At the transition-state theory on ωB97M-V//r²SCAN+rVV10 level, trimethylamine adsorbed on amorphous HfO2 surface bearing 6.7 OH groups per nm² (A = 1.19 nm² per cell) (remark: not checked against measurements; one patch of a glass that a learned potential made) shows a k_B T² d ln k_des/dT for molecular desorption at 250 °C of 1.16 eV, a log10(k_des/s⁻¹) for molecular desorption at 150 °C of 3.3, a log10(k_des/s⁻¹) for molecular desorption at 250 °C of 6.0, a log10(k_des/s⁻¹) for molecular desorption at 350 °C of 7.8 and a log10(k_des/s⁻¹) for molecular desorption at 450 °C of 9.1.

At the transition-state theory on optB88-vdW//r²SCAN+rVV10 (no better than guessing on published processes) level, the initial uptake of MoCl5 after the inhibitor pyridine (100 Pa; a full layer wherever it stays) on clean TiN(100) versus amorphous SiO2 with a surface OH density of 4.1 per nm² (precursor gas at 10 Pa) (remark: r2SCAN+rVV10 missed its lab check on sticking probabilities; first steps on ideal surfaces, not a film's selectivity; one patch of a glass that a learned potential made; the slab has a lower form; this approach missed its lab check on selectivity; uptake on SiO2 may be too low; uptake on TiN(100) may be too high) shows a log10 of the uptake rate ratio, TiN(100) versus SiO2, 250 °C of 0.0.

At the r²SCAN (VASP) level, As on Si's site at the intrinsic stacking fault on (111) in Si [Fd-3m] (charge 0, with its carrier, as in a heavily doped crystal, relative to its site in the bulk) (remark: not checked against measurements; may be wrong, to judge by measurements) shows an E_site at d = 0.4 Å from the fault center (hexagonal layer) of -0.044 eV, an E_site at d = 2.8 Å from the fault center (hexagonal layer) of 0.007 eV, an E_seg (cubic stacking, 3.6 Å from the fault midplane) of -0.011 eV, an E_seg (cubic stacking, 5.9 Å from the fault midplane) of 0.012 eV and an E_seg (cubic stacking, 9.8 Å from the fault midplane) of -0.001 eV.

According to ωB97M-V/SMD//B3LYP-D4, the aqueous cleavage of the Si-Ge bond of SiH2(GeH3)-GeH3 (a cluster model of SiGe) by HF with HCl (3 further explicit waters, etchant at 1 mol/L, its parts already together, direct path with no adduct) (remark: this method missed its lab check; the change with temperature is unreliable; ωB97M-V's barriers for Ge and SiGe are far above those from measured etch rates) has a maximum Gibbs energy rise from the reactants or any minimum to a later transition state at 80 °C of 125.5 kJ mol⁻¹ and a log₁₀(k_TST/s⁻¹) per bond (80 °C, [preassociated etchant] = 1 M) of -5.7.

According to transition-state theory on HSE06-D3(BJ)//r²SCAN+rVV10, the reaction OH* + AcOH → OAc* + H2O (AcOH = acetic acid) on methylated a-SiO2 representing SiOCH, with surface densities of 2.8 nm⁻² for Si-CH3 and 1.4 nm⁻² for OH (lateral cell area 1.45 nm², under 10 Pa of gas) (remark: not checked against measurements; a lower, reacted state exists; one patch of a glass that a learned potential made; the slab may have a lower form) has a −k_B d ln k_des/d(1/T) of the gaseous product at 250 °C of 0.27 eV and a decadic logarithm of the rate constant for release of the gaseous product from the surface in s⁻¹ at 250 °C of 12.5.

At the B3LYP-D4/C-PCM level, the first intermediate in the aqueous cleavage of the Si-H bond of Si(GeH3)2(SiH3)-H (a cluster model of SiGe) by OH⁻ (3 further explicit waters, etchant at 1 mol/L, associative path; at this point: adduct) shows a Si(central)–H(leaving) bond length of 1.484 Å, a Si-O bond length (entering group) of 1.786 Å and a ∠(new ligand–central atom–leaving group) of 93 deg.

According to DFT-r2SCAN, S→Ni substitution (S in place of Ni) at the Σ3 (111)[1-10] symmetric tilt GB in CsCl-structure NiAl (1 solute atom per 0.57 nm²) (remark: not checked against measurements) has an impurity segregation energy at the most favourable site with respect to a substitutional lattice site in bulk NiAl (negative = exothermic) of -1.56 eV.

At the DFT-PBEsol level, a junction of two C40-phase NbSi2(0001) electrodes separated by a layer of O with an areal density of 3.3 atoms nm⁻² (written bottom/top, parallel close-packed rows) (remark: the same calculation in r2SCAN missed its lab check; an idealized interface; the parted faces rebuild; a lower structure may exist) shows a minimum work of separation of 3.47 J m-2.